Computed values

Calculations on a (110) slab of Pd2Bi (Cmc21, No. 36) (10.1 Å film) with r2SCAN+SOC yield a work function of 4.26 eV.

Calculations on Cd2HgS2Te (Imm2, No. 44) with Stillinger-Weber (force field) yield a volume of 27.5 Å³/atom.

Calculations on the neutral hydrogen interstitial (H_i) in Ga5AlSn (P4/mmm, No. 123) (28-atom cell, from the pure elements) with LDA (remark: doubtful: it includes the strain energy of another functional's geometry) yield a defect formation energy of 1.12 eV.

With r2SCAN, we obtain for Ga substituting for Cu in Cu2SiS3 (Cmc21) (1 in 12) a lattice constant a of 10.96 Å, a lattice constant b of 6.393 Å, a lattice constant c of 6.085 Å, a mean distance from the doped site to its 4 nearest neighbours of 2.520 Å and a change in volume per atom of 1.858 %.

With PBEsol, we obtain for ZrV3Ni8Ga4 (Pm-3m, No. 221) a volume of 12.3 Å³/atom.

Calculations on a neutral cadmium-on-tellurium antisite (Cd_Te) (next to 4 Cd) in ordered Cd0.5Zn0.5Te (P-4m2, No. 115) (32-atom cell) with r2SCAN (remark: doubtful: two programs disagree under PBEsol) yield a net spin moment of the cell of 2 μB.

With HISS, we obtain for alpha-B a calculated smallest direct gap of 2.672 eV. Measurements on B (amorphous) find a smallest direct gap of 2.08 eV (298 K, onset of direct absorption, tentative assignment, 0.37 um film, optical absorption).

Calculations on ordered Ba0.5Sr0.5La4Mg (I4/mmm, No. 139) with HSE06 yield a density of states within about 0.4 eV of the Fermi level of 1.106 states/eV per atom.

Calculations on a neutral aluminum-on-niobium antisite (Al_Nb) in Nb2NiAl3 (P63/mmc, No. 194) (36-atom cell) with HSE06 yield a density of states within about 0.4 eV of the Fermi level of 0.357 states/eV per atom.

Calculations on a neutral As-on-In antisite in InGa2As3 (Pmm2) (24-atom cell) with AM05 yield a net spin moment of the cell of 0.000 μB and a largest spin moment on one atom of 0.000 μB.

Calculations on Rh substituting for Mg in NiAs-type MgTe (P63/mmc) (1 in 18) with r2SCAN yield a net spin moment of the cell of 0.996 μB and a largest spin moment on one atom of 0.721 μB.

Calculations on a slab model of the (110) surface of Zr2PdAl (about 11 Å thick, with Ga for the outermost Al) with PBEsol yield a density of states within about 0.2 eV of the Fermi level of 0.834 states/eV per atom.

With r2SCAN, we obtain for the (001) surface of Cs3H2F (Immm) (13.0 Å film) a calculated band gap of 2.76 eV.

Calculations on a neutral Sb vacancy in a sheet of Cu2Sb2Se5 (36-atom cell) with r2SCAN+SOC (remark: doubtful) yield a work function of 5.56 eV.

Calculations on the (110) surface of MnRhSb (F-43m) (8.5 Å film) with vdW-DF2 yield a net moment of 1.25 μB/atom.

Calculations on LaTiGe (P4/nmm, No. 129) with PBEsol yield an energy of formation of -0.65 eV/atom.